First-principles data

- cubic NbGaF6 [No. 225], (001) face, 9.0 Å slab: DFT (PBEsol) surface energy 0.02 J/m2
- tetragonal ZnBr2 [No. 122], (110) face, 8.2 Å slab: PET-OMAD-S (machine-learned potential) surface energy 0.22 J/m2
- Ba3GeO [Pnma], (001) surface, 14.9 Å film: HISS (remark: doubtful: it includes the strain energy of another functional's geometry) surface energy 0.46 J/m2
- Cd2ZnTe3 [Cc], (010) surface, 13.5 Å film: hybrid DFT (HSE06) surface energy 0.24 J/m2
- B19 TiPd, (100) face, 11.3 Å slab: PET-OMat-S (machine-learned potential) surface energy 1.60 J/m2
- Ti2AgAl3 [Cmmm], (010) surface, 6.2 Å film: EAM (force field) surface energy 1.27 J/m2
- trigonal ordered K0.5Na0.5CuTe [No. 164], (11-20) face, 6.6 Å slab: MACE-MPA-0 (machine-learned potential) surface energy 0.36 J/m2
- BaPdP [I41md], (100) surface, 4.4 Å film: TM (remark: doubtful: it includes the strain energy of another functional's geometry) surface energy 0.86 J/m2
- hexagonal La3Rh2NiSn3 [No. 189], (10-10) face, 6.5 Å slab: hybrid DFT (HSE06) (remark: doubtful: it includes the strain energy of another functional's geometry) surface energy 1.09 J/m2
- monoclinic Ag2HgSiS3Te [No. 8], (010) face, 7.9 Å slab: DFT (PBEsol) surface energy 0.26 J/m2
- hexagonal MgAg3 [No. 194], (0001) face, 9.5 Å slab: PET-OMat-S (machine-learned potential) surface energy 0.78 J/m2
- tetragonal ThRuSi3 [No. 107], (100) face, 8.4 Å slab: MS1 (remark: doubtful: it includes the strain energy of another functional's geometry) surface energy 1.53 J/m2
- trigonal Sn2GeSe3 [No. 156], (11-20) face, 4.1 Å slab: hybrid DFT (HSE06) surface energy 0.11 J/m2
- tetragonal Mg8Ga [No. 139], (001) face, 8.8 Å slab: DFT (r2SCAN) surface energy 0.79 J/m2
- monoclinic Sc2Te3 [No. 11], (010) face, 6.1 Å slab: DFT-LDA (remark: doubtful: it includes the strain energy of another functional's geometry) surface energy 0.76 J/m2
- orthorhombic Ti5Ir6Zn [No. 71], (001) face, 12.3 Å slab: r²SCAN+D3(BJ)-ATM surface energy 2.82 J/m2